DFT results

Formula, System, Theory, Remark, Pd_Ir–V_Ir pair migration barrier along [1̄01] [eV], Pd_Ir–V_Ir pair migration barrier along [12̄1] [eV]
diffusive transport of palladium along the Ir(111)/TiN(111) coincidence interface (TiN terminated by Ti), "matched at 16:13 surface cells, rotated by 13.9°, TiN strained by 0.8% and 0.8%", RPBE, "the same calculation in r2SCAN missed its lab check; an idealized interface; metastable, as the host can rebuild around the defect", 2.29, 2.29